Simulation summary

When tetragonal Pd₃ScMg₂ in No. 123 is calculated with PBEsol, the ΔE_f is -0.78 eV/atom. We ran r²SCAN on trigonal LaCsTe₂O₈ in No. 164 and found that its ΔE_f is -1.69 eV/atom. We ran r²SCAN on tetragonal PdAgNi₂Ti₈ in No. 139 and found that its ΔE_f is -0.27 eV/atom. When rhombohedral ordered HgSe₀.₄Te₀.₆ in No. 160 is calculated with r²SCAN, the ΔE_f is -0.21 eV/atom. We ran r²SCAN on SnSi4C5 in R3m and found that its ΔE_f is -0.02 eV/atom. We ran MACE-MPA-0 (machine-learned potential) on Ti2PtCuIn2 in P-6m2 and found that its ΔE_f is -0.32 eV/atom. When orthorhombic ordered Ti₀.₅Hf₀.₅WN₂ in No. 25 is calculated with optPBE-vdW (remark: doubtful: it includes the strain energy of another functional's geometry), the ΔE_f is -1.00 eV/atom. When orthorhombic Al₄YAg in No. 71 is calculated with HSE06 (remark: doubtful: it includes the strain energy of another functional's geometry), the ΔE_f is -0.22 eV/atom.